DFT results

K3TmSi2O7 (P6_3/mcm) by r²SCAN => nearest neighbours (Si–O) 1.62 Å, nearest neighbours (Tm–O) 2.20 Å, nearest neighbours (K–O) 2.73 Å
CrVO3 (P1) by r2SCAN+U => nearest neighbours (V–O) 1.94 Å, nearest neighbours (Cr–O) 1.95 Å
LiRhZnSn (F-43m) by r²SCAN => nearest neighbours (Li–Sn) 2.70 Å, nearest neighbours (Li–Zn) 2.70 Å, nearest neighbours (Rh–Zn) 2.70 Å
CrPt6Zn (P4/mmm) by r²SCAN => nearest neighbours (Cr–Pt) 2.75 Å, nearest neighbours (Pt–Pt) 2.75 Å, nearest neighbours (Pt–Zn) 2.76 Å
RbDy2Ag3Te5 (Cmcm) by r2SCAN+rVV10 => nearest neighbours (Ag–Te) 2.75 Å, nearest neighbours (Dy–Te) 3.07 Å, nearest neighbours (Rb–Te) 3.66 Å
Rb2HgZnF6 (Fm-3m) by r²SCAN => nearest neighbours (Zn–F) 2.02 Å, nearest neighbours (Hg–F) 2.29 Å, nearest neighbours (Rb–F) 3.05 Å
Ti2WMoC3 (Cm) by r²SCAN => nearest neighbours (W–C) 2.09 Å, nearest neighbours (Mo–C) 2.10 Å, nearest neighbours (Ti–C) 2.10 Å
NaPbP3O9 (P-1) by r²SCAN => nearest neighbours (P–O) 1.48 Å, nearest neighbours (Na–O) 2.27 Å, nearest neighbours (Pb–O) 2.46 Å
Zr3Co8Al (P3m1) by r²SCAN => nearest neighbours (Co–Co) 2.38 Å, nearest neighbours (Zr–Co) 2.78 Å, nearest neighbours (Co–Al) 2.81 Å
RbI2Br4 (Fddd) by r2SCAN+rVV10 => nearest neighbours (I–Br) 2.67 Å, nearest neighbours (Rb–Br) 3.50 Å
W4Mo5 (I4/mmm) by r²SCAN => nearest neighbours (Mo–Mo) 2.73 Å, nearest neighbours (W–Mo) 2.73 Å, nearest neighbours (W–W) 2.73 Å
K2Ag2Au (Immm) by r²SCAN => nearest neighbours (Ag–Ag) 2.76 Å, nearest neighbours (Ag–Au) 2.83 Å, nearest neighbours (K–Au) 3.43 Å
Y3AsO6 (Cmc2_1) by r²SCAN => nearest neighbours (As–O) 1.79 Å, nearest neighbours (Y–O) 2.14 Å
Mg3Au4In7 (C2/m) by r²SCAN => nearest neighbours (Au–In) 2.75 Å, nearest neighbours (Mg–Au) 2.77 Å, nearest neighbours (In–In) 3.09 Å
Ba6Al5N (R-3c) by r²SCAN => nearest neighbours (Al–Al) 2.72 Å, nearest neighbours (Ba–N) 2.75 Å
LaMgGa (Pnma) by r²SCAN => nearest neighbours (Mg–Ga) 2.82 Å, nearest neighbours (La–Ga) 3.24 Å